First-principles data

1. La2PTe (R-3m, No. 166), neutral H at an interstitial site (H(i)), 28-atom host supercell, chemical potentials taken from the elemental phases: PET-OMAD-S (machine-learned potential) formation energy -0.7 eV
2. K2BaCd2Te4 (C2/m, No. 12), (010)-oriented surface, film thickness 9.2 Å: GAM (remark: doubtful: it includes the strain energy of another functional's geometry) surface energy per unit area 0.3 J/m2
3. Ag3TaSe2Te2 (Cmm2, No. 35), Te-site Br (Br(Te)), 1/8 substitution: r2SCAN+D3(BJ)-ATM net magnetic moment of the simulation cell (spin only) 1 μB, largest local spin magnetic moment μ_spin 0.483 μB
4. InBi4Se7 (P-3m1): r2SCAN+D3(BJ) (remark: doubtful: the average over energy may be far from the value at the Fermi level itself, and can even change the other way) density of states within about 0.4 eV of the Fermi energy 0.234 states/eV per atom